{"compound": "adsorbed SiF₂ on bare Cu(111)", "system": "molecularly adsorbed at 1.14 per nm²", "method": "r2SCAN+rVV10", "remark": "a lower site may have been missed", "shortest interfacial Si-Cu bond, adsorbate Si to substrate Cu [angstrom]": 2.27, "maximum change in Si–F bond length upon adsorption [angstrom]": -0.006}
{"compound": "monoclinic HfO₂(-111) hydroxylated to 2.3 bridged and 2.3 terminal OH groups/nm²", "system": "surface Hf atom (bonded to 6 O, and to N of the adsorbate; 1.8 Å below the adsorbate-free surface's top heavy atom; one of 2 alike) beside the adsorbed product of the step O-H* + Hf(NEtMe)4 → O-Hf(NEtMe)3* + HNEtMe, θ = 0.76 nm⁻²", "method": "r2SCAN on r2SCAN+rVV10 geometries", "remark": "the product may have lower forms", "net Bader charge of the hafnium atom in the ground state [e]": 2.64, "Q_Bader of Hf (final state, incl. core-hole charge) [e]": 2.76, "range of initial-state Hf 4f7/2 core-level shifts among like atoms (max − min) [eV]": 0.10}
{"compound": "beta-Si3N4", "space_group": "P63/m", "system": "P on Si's site next to P on Si's site, charge +1, spin 1/2, about C1 symmetry, nucleus: Si with 4 N at 1.72 to 1.75 Å, 5.99 Å from the atom with the most spin", "method": "HSE06", "remark": "this charge is never the stable one", "site spin magnetisation (Voronoi-cell integration) [electrons]": 0.008, "s-orbital spin population in the atom's PAW sphere [electrons]": 0.002, "site-projected net spin of p character (PAW sphere) [electrons]": 0.004, "d-projected spin magnetization within the atom's PAW sphere [electrons]": 0.001}
{"compound": "diamond-cubic Ge", "space_group": "Fd-3m", "system": "substitutional B atom complexed with a substitutional Si atom (B_Ge–Si_Ge), at the measured lattice, charge -1, atom: Si with 1 B at 2.08 Å and 3 Ge at 2.44 Å, part of the defect", "method": "r2SCAN ΔSCF", "remark": "such values missed their lab check; one k-point can split like atoms by about 0.3 eV; the frozen core may make Si's shifts 10 to 20% too large", "Si 2p core-level binding energy shift relative to substitutional Si on the Ge site in charge state 0 [eV]": -0.22, "Si 2p initial-state CLS vs. Si_Ge (q = 0) [eV]": -0.27, "final-state contribution to the Si 2p core-level shift relative to Si on the Ge site in charge state 0 [eV]": 0.05}
{"compound": "low-density a-InGaZnO₄ (ρ = 5.53 g/cm³)", "system": "Ga atom (bonded to 4 O; 3.92 Å from the defect) at an O vacancy holding one H (charge -1; as H on metal; the missing O was bonded to 1 In, 1 Ga and 2 Zn; nearest metals Ga at 1.9 Å, Zn at 2.0 Å, In at 2.2 Å, Zn at 2.7 Å and Ga at 3.5 Å)", "method": "r²SCAN", "remark": "not checked against measurements; a learned potential made the glass; it may ionize in a larger cell; metals trap two of the electrons, and in HSE06 such forms are almost never as stable as charge +1; without the cell's charged background, about 0.2 eV higher per unit of positive charge; with the core hole its sign may differ", "Ga 1s binding energy shift in the initial-state approximation, relative to the Ga mean in the pristine film [eV]": -0.23, "initial-state gallium 1s core-electron binding energy minus that of the same atom without the defect [eV]": 0.07}
{"compound": "gaseous AuMe3(PF3)", "method": "PBE0-D3(BJ)", "minimum Au-C distance from the central atom to a ligand [angstrom]": 2.054, "max. Au-C bond length (central atom to ligand) [angstrom]": 2.128, "Au-P bond length (central atom to ligand) [angstrom]": 2.263, "IAO charge on the central Au [e]": 0.92, "Bader charge of the central Au atom [e]": 0.34}
{"compound": "reaction 1.321 TaSi2(s) + TaF5(g) → 0.4643 Ta5Si3(s) + 5/4 SiF4(g)", "method": "r2SCAN+rVV10//rev-vdW-DF2", "remark": "this method missed its lab check, putting depositions too far uphill", "ΔEel for the reaction [eV]": -1.69, "Gibbs free energy of reaction at 200 °C and 1 bar partial pressure of each gas [eV]": -1.68, "Gibbs free energy of reaction at 300 °C and 1 bar partial pressure of each gas [eV]": -1.68, "Gibbs free energy of reaction at 400 °C and 1 bar partial pressure of each gas [eV]": -1.68}
{"compound": "zinc-blende GaP", "space_group": "F-43m", "system": "Au on Ga's site, net spin 1 μB at charge -1 and 0 μB at charge -2", "method": "r²SCAN", "remark": "from an extrapolated curve; such barriers missed their lab check, and real ones can be far lower", "classical barrier for hole capture at charge state -2 (configuration-coordinate diagram) [eV]": 1.10}
{"compound": "monoclinic (P21/c) HfO2 with Sc on 3.12% of the cation sites and Ta on 3.12% of the cation sites", "system": "stress-free, one quasi-random Hf30ScTaO64 cell", "method": "PBEsol", "remark": "not checked against measurements", "average ion-clamped dielectric constant ε∞": 4.99}
{"compound": "the first transition state in the aqueous oxidation of the Si-Si bond of Si(SiH3)(NH2)(OH)-SiH3 (a cluster model of silicon with nitrogen) by H2O2", "system": "3 further explicit waters, etchant at 1 mol/L, multistep oxidation; at this point: Si-O forms and 4 H transfers", "method": "B3LYP-D4/C-PCM", "Si(central)–Si(leaving) bond length [angstrom]": 2.371, "imaginary-mode frequency νi (magnitude) [cm^-1]": 512, "d(Si–O) of the forming bond [angstrom]": 1.892, "∠(forming bond, bond to LG) [degrees]": 88}
{"compound": "amorphous phase of Al₂SiO₅", "system": "reaction Al-O + H2O → Al-OH + H-O of one molecule with one Al-O bond, one site selected for a low-lying transition state and product, d(Al–O) = 1.7 Å, ∠Al–O–Al = 126°, attacked Al with 4 O neighbors, leaving O with 2 Al", "method": "PBE0-D3(BJ) on r2SCAN+rVV10 geometries", "remark": "a learned potential made the glass", "calculated Eg (Γ point, unreacted cell without the molecule) [eV]": 6.47, "calculated zone-centre energy gap of the cell before the neighbouring molecule reacts [eV]": 6.62}
{"compound": "Pca2₁ ZrO₂ with 6.25% Ge on the cation sites", "system": "(111) thin film under -1% epitaxial strain, equal biaxial, one Zr₃₀Ge₂O₆₄ SQS supercell, single-domain, Cartesian 1 along the longest lattice vector of the polar cell, 3 along +P with fluorite as the zero of polarization", "method": "r2SCAN+rVV10", "clamped-ion piezoelectric coefficient e33 [C/m2]": 0.60, "internal-relaxation part of the piezoelectric stress coefficient e33 [C/m2]": -2.85, "elastic stiffness coefficient C33, clamped-ion contribution [GPa]": 445}